| formula | system | method | remark | result |
|---|---|---|---|---|
| Cr:ZrO2 in the antipolar Pbca phase, 6.25 cation% Cr, with compensating V_O on 1.56% of O sites | zero stress, one Zr30Cr2O63 special quasirandom structure (SQS) | r²SCAN | not checked against measurements | relative energy with respect to the ferroelectric Pca2_1 phase -1.6 meV per formula unit |
| aqueous cleavage of the Si-O bond of SiF3-OSi(OH)3 (a cluster model of SiO2) by water (helped by NH4⁺) | associative attack at 1 molar etchant, with 3 more water molecules included explicitly | PBE0-D3(BJ)/SMD//B3LYP-D4 | this method missed its lab check | Gibbs free energy of the third intermediate (adduct) relative to the separated reactants at 25 °C 29.5 kJ mol⁻¹; relative Gibbs energy of TS4 (Si-O bond breaking, 25 °C, separated reactants set to zero) 41.7 kJ mol⁻¹; free energy of the product complex with respect to the isolated reactants at 25 °C 26.2 kJ mol⁻¹ |